When the gas-phase dissociative ionization e⁻ + RuF2(CO) → RuF(CO)⁺ + F + 2 e⁻ is calculated with B2GP-PLYP-D3(BJ)//ωB97X-D3(BJ) (remark: not checked against measurements; a ground state's spin is unsure), the reaction threshold energy from thermochemistry at 0 K is 12.99 eV. We ran B2GP-PLYP-D3(BJ)//ωB97X-D3(BJ) on gas-phase AlCl⁺ production via e⁻ + AlCl(AsH3) → AlCl⁺ + AsH3 + 2e⁻ (remark: not checked against measurements) and found that its reaction threshold energy from thermochemistry at 0 K is 9.25 eV. When the gas-phase dissociative ionization e⁻ + TaCl4(OPh) → TaCl3(OPh)⁺ + Cl + 2 e⁻ is calculated with B2GP-PLYP-D3(BJ)//ωB97X-D3(BJ) (remark: not checked against measurements), the reaction threshold energy from thermochemistry at 0 K is 10.29 eV. We ran ωB97M-V//ωB97X-D3(BJ) on the gas-phase dissociative ionization e⁻ + ZrH → Zr + H⁺ + 2 e⁻ (remark: not checked against measurements; a ground state's spin is unsure; an atom's spin-orbit lowering may be too small) and found that its reaction threshold energy from thermochemistry at 0 K is 15.95 eV. When the gas-phase dissociative ionization e⁻ + Sb(OEt)2 → Sb(OEt)⁺ + OEt + 2 e⁻ is calculated with CCSD(T)//ωB97X-D3(BJ) (remark: not checked against measurements; a structure keeps a stray imaginary mode), the reaction threshold energy from thermochemistry at 0 K is 10.48 eV. We ran B2GP-PLYP-D3(BJ)//ωB97X-D3(BJ) on the gas-phase electron-impact dissociative ionization e + PO2H → P(O)H⁺ + O + 2e (remark: not checked against measurements) and found that its reaction threshold energy from thermochemistry at 0 K is 16.08 eV. When the gas-phase dissociative ionization e⁻ + Nb(NtBu)Cl2 → Nb(NtBu)Cl + Cl⁺ + 2 e⁻ is calculated with r2SCAN-D4//ωB97X-D3(BJ) (remark: not checked against measurements), the reaction threshold energy from thermochemistry at 0 K is 18.01 eV. We ran PBE0-D3(BJ)//ωB97X-D3(BJ) on dissociative electron ionisation of an isolated ZrHCl molecule giving neutral ZrCl, H⁺ and 2 outgoing electrons (remark: not checked against measurements; a ground state's spin is unsure) and found that its reaction threshold energy from thermochemistry at 0 K is 16.59 eV. We ran ωB97M-V//ωB97X-D3(BJ) on dissociative electron ionisation of an isolated TiOBr molecule giving neutral TiO, Br⁺ and 2 outgoing electrons (remark: not checked against measurements) and found that its reaction threshold energy from thermochemistry at 0 K is 15.72 eV. When gas-phase Hf(SH)⁺ production via e⁻ + Hf(SH)2 → Hf(SH)⁺ + SH + 2e⁻ is calculated with B2GP-PLYP-D3(BJ)//ωB97X-D3(BJ) (remark: not checked against measurements), the reaction threshold energy from thermochemistry at 0 K is 10.82 eV. When dissociative electron attachment to gas-phase TiOBr yielding Br⁻ and TiO is calculated with r2SCAN-D4//ωB97X-D3(BJ) (remark: not checked against measurements), the reaction threshold energy from thermochemistry at 0 K is 0.63 eV. We ran ωB97M-V//ωB97X-D3(BJ) on gas-phase BH3⁺ production via e⁻ + BH3(NH3) → BH3⁺ + NH3 + 2e⁻ (remark: not checked against measurements) and found that its reaction threshold energy from thermochemistry at 0 K is 13.01 eV. When the gas-phase dissociative electron attachment e⁻ + SnH3(OSiMe3) → SnH3 + OSiMe3⁻ is calculated with B2GP-PLYP-D3(BJ)//ωB97X-D3(BJ) (remark: not checked against measurements), the reaction threshold energy from thermochemistry at 0 K is 1.20 eV. When the gas-phase dissociative ionization e⁻ + YCl3(OH2) → YCl3⁺ + H2O + 2 e⁻ is calculated with PBE0-D3(BJ)//ωB97X-D3(BJ) (remark: not checked against measurements), the reaction threshold energy from thermochemistry at 0 K is 11.55 eV. When the gas-phase dissociative electron attachment e⁻ + Zr(CH2tBu)Cl3 → ZrCl3 + CH2tBu⁻ is calculated with B2GP-PLYP-D3(BJ)//ωB97X-D3(BJ) (remark: not checked against measurements), the reaction threshold energy from thermochemistry at 0 K is 2.93 eV. When dissociative electron capture by BeBr to give Be + Br⁻ in the gas phase is calculated with B2GP-PLYP-D3(BJ)//ωB97X-D3(BJ) (remark: not checked against measurements), the reaction threshold energy from thermochemistry at 0 K is 0.01 eV.